DFT results

| Crystal | Space group | System | Functional | Remark | Result |
|---|---|---|---|---|---|
| Ag atom inserted into amorphous Si4O5N2 | - | charge 0, mean over cells' lowest sites | DFT-r2SCAN | a learned potential made the glass; charge or spin leaves the guest in some cells | electrons lost by Ag according to Bader charge analysis 0.49 e; total spin moment of the cell 1 μB |
| Ag atom inserted into amorphous Ni50Zr50 | - | relaxed from the largest voids, mean over sites | DFT-r2SCAN | a learned potential made the glass | atoms-in-molecules (AIM) charge on Ag at the saddle of the easiest diffusion jump -0.92 e; volume assigned to silver by Bader partitioning at the transition state of the lowest-activation-energy hop 21.1 Å3; Ag magnetic moment at the saddle point of the easiest hop 0 μB; distance between Ag and the closest neighboring atom at the saddle point of the lowest-barrier jump 2.55 angstrom |
| Au | Fm-3m | vacancy-mediated migration of Ag, on Au's site, paired with a vacancy of Au | DFT-r2SCAN | - | Bader atomic charge of silver in the transition-state configuration 0.31 e; transition-state silver magnetic moment 0 μB; transition-state relaxation volume -3.9 Å3; shortest Ag–Au separation in the transition-state geometry 2.69 angstrom |
| Ni2Si | Pnma | vacancy-mediated migration of Ag, on Ni's site, paired with a vacancy of Ni, axes b < a < c | DFT-r2SCAN | - | Bader charge of Ag in the lowest-energy configuration -0.10 e; magnetic moment of Ag in the lowest-energy state 0 μB; defect relaxation volume in the ground state 2.8 Å3; closest Ag-Si contact in the lowest-energy structure 2.51 angstrom; closest Ag-Ni contact in the lowest-energy structure 2.58 angstrom |
| Ag_W in a-Ru46W28N26 | - | mean over sites | DFT-r2SCAN | a learned potential made the glass | electrons lost by Ag according to Bader charge analysis 0.12 e; VB(Ag) 15.3 Å3; Ag magnetic moment 0 μB; first-neighbour distance of the Ag atom 2.33 angstrom |
| clean Ag(111) surface | - | surface Ag atom (bonded to H and 9 Ag; 0.1 Å above the adsorbate-free surface's top heavy atom; one of 3 alike) beside the adsorbed product of the step H2O → OH* + H* (H2O dissociates at a bond to H), coverage 0.87 per nm² | r2SCAN on r2SCAN+rVV10 geometries | the product may have lower forms | initial-state Bader charge of Ag (no core hole) 0.06 e; final-state partial charge on Ag from Bader analysis, including the charge of the core hole 0.47 e |
| Mo2C | Pbcn | Ag(Mo) | DFT-r2SCAN | - | QTAIM atomic charge q(Ag) 0.05 e; local magnetic moment on Ag 0 μB; defect relaxation volume 2.7 Å3; shortest Ag-C interatomic distance 2.21 angstrom; shortest Ag-Mo interatomic distance 2.84 angstrom |
| TaN | P-62m | Ag(i) diffusion | DFT-r2SCAN | - | Bader charge of Ag in the lowest-energy configuration -0.75 e; magnetic moment of Ag in the lowest-energy state 0 μB; defect relaxation volume in the ground state 21.2 Å3; closest Ag-N contact in the lowest-energy structure 2.14 angstrom; closest Ag-Ta contact in the lowest-energy structure 2.35 angstrom |
| ScAl | Pm-3m | Ag migration by the vacancy mechanism, on Al's site, paired with a vacancy of Al | DFT-r2SCAN | - | Bader atomic charge of silver in the transition-state configuration -1.53 e; transition-state silver magnetic moment 0 μB; transition-state relaxation volume 11.5 Å3; shortest Ag–Sc separation in the transition-state geometry 2.86 angstrom; shortest Ag–Al separation in the transition-state geometry 3.15 angstrom |
| Os | P63/mmc | vacancy-mediated migration of Ag, on Os's site, paired with a vacancy of Os | DFT-r2SCAN | - | Bader charge of Ag in the lowest-energy configuration 0.00 e; magnetic moment of Ag in the lowest-energy state 0 μB; defect relaxation volume in the ground state -1.9 Å3; closest Ag-Os contact in the lowest-energy structure 2.68 angstrom |